compound & symmetry & system & functional & remark & result \\
\hline
W-Ni compound WNi₂ & Immm, no. 71 & under biaxial strain of -2% in the (001) plane & PBEsol+DMFT & - & largest lasting moment of a d shell in the paramagnet 0.045 μB; largest instantaneous moment of a d shell 1.041 μB; mass enhancement of the quasiparticles 1.195 \\
MnSn₂ (manganese distannide) & Pnnm, no. 58 & - & PBEsol+DMFT & not the ground state & largest lasting moment of a d shell in the paramagnet 2.991 μB; largest instantaneous moment of a d shell 3.238 μB \\
Co-Pt compound CoPt & Pmma, no. 51 & - & PBEsol+DMFT & not the ground state & largest lasting moment of a d shell in the paramagnet 1.388 μB; largest instantaneous moment of a d shell 1.846 μB; mass enhancement of the quasiparticles 2.971 \\
ruthenium platinum oxide RuPtO₄ & Cmmm, no. 65 & under biaxial strain of +2.4% in the (001) plane & PBEsol+DMFT & - & largest lasting moment of a d shell in the paramagnet 1.405 μB; largest instantaneous moment of a d shell 1.925 μB \\
Ta-Rh-Pt compound TaRhPt & P6₃/mmc, no. 194 & - & PBEsol+DMFT & - & largest lasting moment of a d shell in the paramagnet 0.101 μB; largest instantaneous moment of a d shell 1.248 μB; mass enhancement of the quasiparticles 1.105 \\
Nb-Au-Al compound NbAuAl₂ & P4/mmm, no. 123 & (100) plane strained biaxially by +2%, remaining dimensions unchanged & PBEsol+DMFT & - & largest lasting moment of a d shell in the paramagnet 0.110 μB; largest instantaneous moment of a d shell 1.734 μB; mass enhancement of the quasiparticles 1.105 \\
SrRuO3 & I4/mcm & - & PBEsol+DMFT & - & largest lasting moment of a d shell in the paramagnet 1.193 μB; largest instantaneous moment of a d shell 1.841 μB; mass enhancement of the quasiparticles 2.555 \\
C15 TaV₂ & - & under biaxial strain of -1.6% in the (111) plane & PBEsol+DMFT & - & largest lasting moment of a d shell in the paramagnet 0.217 μB; largest instantaneous moment of a d shell 1.872 μB; mass enhancement of the quasiparticles 1.174 \\
FeSb₂ (iron diantimonide) & Pnnm, no. 58 & - & PBEsol+DMFT & - & largest lasting moment of a d shell in the paramagnet 0.735 μB; largest instantaneous moment of a d shell 1.783 μB; mass enhancement of the quasiparticles 1.954 \\
MnCo2Al & Fm-3m & -0.8% biaxial strain in the (001) plane & PBEsol+DMFT & - & largest lasting moment of a d shell in the paramagnet 3.203 μB; largest instantaneous moment of a d shell 3.433 μB \\
Co5Pd & P-3m1 & at 15 GPa & PBEsol+DMFT & - & largest lasting moment of a d shell in the paramagnet 0.904 μB; largest instantaneous moment of a d shell 1.656 μB; mass enhancement of the quasiparticles 2.193 \\
half-Heusler TaRuSb & - & - & PBEsol+DMFT & - & largest lasting moment of a d shell in the paramagnet 0.023 μB; largest instantaneous moment of a d shell 1.439 μB \\
Mn-Bi compound MnBi₂ & Pnnm, no. 58 & - & PBEsol+DMFT & not the ground state & largest lasting moment of a d shell in the paramagnet 3.044 μB; largest instantaneous moment of a d shell 3.276 μB \\
Sc-Ni-Ru-Ir compound Sc₆NiRu₂Ir₃ & C2/m, no. 12 & - & PBEsol+DMFT & - & largest lasting moment of a d shell in the paramagnet 0.049 μB; largest instantaneous moment of a d shell 1.417 μB; mass enhancement of the quasiparticles 1.066 \\
RhCuAl4 & R-3m & - & PBEsol+DMFT & - & largest lasting moment of a d shell in the paramagnet 0.000 μB; largest instantaneous moment of a d shell 1.053 μB; mass enhancement of the quasiparticles 1.014 \\
Heusler TiCo₂Ga & - & under biaxial strain of +1.5% in the (001) plane & PBEsol+DMFT & - & largest lasting moment of a d shell in the paramagnet 0.383 μB; largest instantaneous moment of a d shell 1.577 μB; mass enhancement of the quasiparticles 1.749 \\
MnGe₂I₆ & C2/m, no. 12 & - & PBEsol+DMFT & - & largest lasting moment of a d shell in the paramagnet 4.877 μB; largest instantaneous moment of a d shell 4.889 μB \\
AlB2-type NbB2 & P6/mmm & +1.6% biaxial strain in the (10-10) plane, other dimensions held & PBEsol+DMFT & - & largest lasting moment of a d shell in the paramagnet 0.076 μB; largest instantaneous moment of a d shell 1.681 μB; mass enhancement of the quasiparticles 1.069 \\
L12 NiPt3 & Pm-3m & - & PBEsol+DMFT & - & largest lasting moment of a d shell in the paramagnet 0.497 μB; largest instantaneous moment of a d shell 1.075 μB; mass enhancement of the quasiparticles 1.768 \\
Ta₂TiSi₃C₆ & P3m1, no. 156 & - & PBEsol+DMFT & - & largest lasting moment of a d shell in the paramagnet 0.098 μB; largest instantaneous moment of a d shell 1.465 μB; mass enhancement of the quasiparticles 1.022 \\
Ti-Mn-Ir compound TiMnIr₈ & P4/m, no. 83 & - & PBEsol+DMFT & - & largest lasting moment of a d shell in the paramagnet 2.990 μB; largest instantaneous moment of a d shell 3.306 μB \\
NiPt2Te6 & R-3 & - & PBEsol+DMFT & - & largest lasting moment of a d shell in the paramagnet 0.149 μB; largest instantaneous moment of a d shell 1.012 μB; mass enhancement of the quasiparticles 1.109 \\
Ca₂CuO₃ (dicalcium cuprate) & Immm, no. 71 & under biaxial strain of +1% in the (100) plane & PBEsol+DMFT & - & largest lasting moment of a d shell in the paramagnet 0.761 μB; largest instantaneous moment of a d shell 0.909 μB \\
TiSiC₂ & P6₃mc, no. 186 & - & PBEsol+DMFT & - & largest lasting moment of a d shell in the paramagnet 0.018 μB; largest instantaneous moment of a d shell 1.458 μB \\
Ta3Mn & Cmmm & - & PBEsol+DMFT & - & largest lasting moment of a d shell in the paramagnet 0.501 μB; largest instantaneous moment of a d shell 2.061 μB; mass enhancement of the quasiparticles 1.212 \\
hexagonal close-packed titanium & - & under uniaxial strain of -1.6% in the [11̄00] direction & PBEsol+DMFT & - & largest lasting moment of a d shell in the paramagnet 0.130 μB; largest instantaneous moment of a d shell 1.677 μB; mass enhancement of the quasiparticles 1.206 \\
hafnium molybdenum gallium carbide HfMoGaC & P3̄m1, no. 164 & - & PBEsol+DMFT & - & largest lasting moment of a d shell in the paramagnet 0.094 μB; largest instantaneous moment of a d shell 1.746 μB; mass enhancement of the quasiparticles 1.060 \\
Ti-Ni-Al compound Ti₂NiAl₈ & P4/mmm, no. 123 & - & PBEsol+DMFT & - & largest lasting moment of a d shell in the paramagnet 0.163 μB; largest instantaneous moment of a d shell 1.655 μB; mass enhancement of the quasiparticles 1.116 \\
Ca-Ti-Ir-In compound CaTiIrIn & F4̄3m, no. 216 & - & PBEsol+DMFT & - & largest lasting moment of a d shell in the paramagnet 0.000 μB; largest instantaneous moment of a d shell 1.669 μB \\
K₂VBr₃F & Immm, no. 71 & - & PBEsol+DMFT & not the ground state & largest lasting moment of a d shell in the paramagnet 2.975 μB; largest instantaneous moment of a d shell 3.030 μB \\
lanthanum palladium manganese germanide LaPdMnGe₂ & I4̄m2, no. 119 & P = 20 GPa & PBEsol+DMFT & - & largest lasting moment of a d shell in the paramagnet 2.729 μB; largest instantaneous moment of a d shell 3.087 μB \\
Ti2PdAl8 & P4/mmm & - & PBEsol+DMFT & - & largest lasting moment of a d shell in the paramagnet 0.162 μB; largest instantaneous moment of a d shell 1.653 μB; mass enhancement of the quasiparticles 1.110 \\